Computed values

According to r²SCAN+rVV10, a surface Al atom (bonded to 7 Al, and to Cl and Ta of the adsorbate; 0.3 Å above the adsorbate-free surface's top heavy atom) beside the adsorbed product of the step TaCl5 → TaCl4* + Cl* on clean Al(111) surface (adsorbed at a surface density of 0.91 × 10¹⁴ per cm²) (remark: the product may have lower forms) has a shortest Al-Al bond distance of 2.80 Å, a maximum bond distance r_max(Al–Al) of 3.01 Å, a surface–adsorbate Al–Cl bond length of 2.37 Å and a surface–adsorbate Al–Ta bond length of 3.01 Å.